crystal & symmetry & case & theory & remark & result \\
\hline
non-crystalline In-Zn oxide of metal composition In:Zn = 1:2 & - & O atom (bonded to 2 In and 1 Zn; to 2 In and 2 Zn without the defect; 2.88 Å from the defect) at an O vacancy with one H 2.9 Å away (charge -1; as H on metal; the missing O was bonded to 1 In and 3 Zn; the metals nearest to the vacant site are Zn at 1.5 Å, Zn at 1.6 Å, Zn at 1.9 Å, In at 2.7 Å and In at 2.9 Å) & DFT-r2SCAN & not checked against measurements; a learned potential made the glass; metals trap two of the electrons, and in HSE06 such forms are almost never as stable as charge +1; without the cell's charged background, about 0.2 eV higher per unit of positive charge; with the core hole its sign may differ & initial-state O 1s binding energy relative to the average for oxygen in the defect-free film -0.30 eV; change in the atom's initial-state O 1s binding energy on introducing the defect 0.15 eV \\
rhombohedral YOF & R-3m & Y-site Pb, in the growth that favours it most, with chemical potentials relative to the elements of -1.39 eV for Pb and -8.27 eV for Y & r2SCAN with HSE06 band edges + a polaron self-interaction correction & not checked against measurements & defect formation energy of the 0 charge state for E_F at the valence band edge 1.22 eV \\
As2Se3 in the amorphous state & - & one CH4 molecule, at one cell's lowest site, centred 3.05 Å from the nearest atom of the undisturbed glass, closest contact H to As 2.98 Å & r2SCAN on r2SCAN+rVV10 geometries & not checked against measurements; a learned potential made the glass & solution energy E_sol (gas-phase reference, negative = bound) 0.07 eV \\
a free-standing (112) film of 8 cation layers cut from tetragonal (P42/nmc) HfO2 & - & indexed on a 3.6 × 3.6 × 5.2 Å cell, with 1 H2O taken up on each face per 36 Å² cell & one-shot HSE06 on r2SCAN+rVV10 orbitals and geometries & this method missed its lab check; it may have no barrier to the lower form; sensitive to the arrangement of H; only metastable; the k-mesh can miss a band edge & E_vac − E_VBM(bulk) averaged over both surfaces 8.54 eV \\
the reaction Ni(acac)2(g) + 3 SiH2I2(g) → NiSi(s) + 2 SiI3OC(CH3)(CHC(CH3)(O))(g) + 3 H2(g) & - & acac: acetylacetonate & ωB97M-V with measured sublimation enthalpies and rev-vdW-DF2's formation energy of the solid & this method missed its lab check & reaction enthalpy at 298 K -2.77 eV \\
alpha-Al2O3 & R-3c & Ga on Al's site next to N on O's site, charge +2, spin 1/2, about C1 symmetry, nucleus: O with 4 Al at 1.84 to 2.01 Å, 2.41 Å from the atom with the most spin & r2SCAN on HSE06 geometries & - & ¹⁷O NQCC 2.11 MHz; ∫(ρ↑ − ρ↓) dV over the atom's Voronoi cell 0.086 electrons \\
unsupported 5-cation-layer Hf0.5Zr0.5O2 (010) slab cleaved from the monoclinic P21/c phase & - & Hf and Zr in alternate planes, bare & r2SCAN+rVV10 & not checked against measurements & eff. coordination no., cation layer 1 from the surface, avg. of both faces 5.25; eff. coordination no., cation layer 2 from the surface, avg. of both faces 6.5; eff. coordination no., cation layer 3 from the surface, avg. of both faces 6.6 \\
polar orthorhombic (Pca21) HfO2 with La on 6.25% of the cation sites and compensating vacancies on 1.56% of the O sites & - & (111) film at -3% biaxial strain, one quasi-random Hf30La2O63 cell, uniform polarization reversal with the polar and spacer layers swapping roles & DFT-r2SCAN & not checked against measurements & ferroelectric switching energy barrier 57.0 meV per formula unit; E_reversed − E_initial (dopants fixed in place) 36.8 meV per formula unit; switched charge density along c divided by two (P_s) 50.4 μC cm⁻² \\